DFT results

MnUF6 (Fm-3m), gap: HSE06, wavelength: 589, thickness: 500
functional: an independent-particle absorption spectrum (r2SCAN+U, shifted to HSE06's gap)
theoretical absorption onset relative to the band gap: 0.25 eV
spread of the absorption onset energy E_onset between polarisations: 0.10 eV
absorption coefficient at 589 nm: 0.00 per μm
maximum theoretical power conversion efficiency (PCE) of a solar absorber layer 500 nm thick: 0.2 %
n at 589 nm: 1.45
Δn at 589 nm: 0.003

Cs5Bi3B2S10 (P2/m), gap: HSE06, wavelength: 589, thickness: 500
functional: an independent-particle absorption spectrum (r2SCAN+rVV10, shifted to HSE06's gap)
theoretical absorption onset relative to the band gap: 0.23 eV
spread of the absorption onset energy E_onset between polarisations: 0.31 eV
absorption coefficient at 589 nm: 0.00 per μm
maximum theoretical power conversion efficiency (PCE) of a solar absorber layer 500 nm thick: 13.4 %